{"formula": "amorphous InGaZnO4", "case": "O atom (bonded to 2 Ga; to 3 Ga without the defect; 1.71 Å from the defect) at interstitial H (charge -1; as a hydroxyl; nearest metals Zn at 2.3 Å, Ga at 2.3 Å, Ga at 2.5 Å, Ga at 2.6 Å and Zn at 2.9 Å)", "xc": "r2SCAN meta-GGA", "remark": "not checked against measurements; a learned potential made the glass; it may ionize in a larger cell; metals trap two of the electrons, and in HSE06 such forms are almost never as stable as charge +1; without the cell's charged background, about 0.2 eV higher per unit of positive charge; with the core hole its sign may differ", "O 1s binding energy shift in the initial-state approximation, relative to the O mean in the pristine film [eV]": 0.01, "O 1s binding energy shift in the initial-state approximation, relative to the same atom without the defect [eV]": -0.04}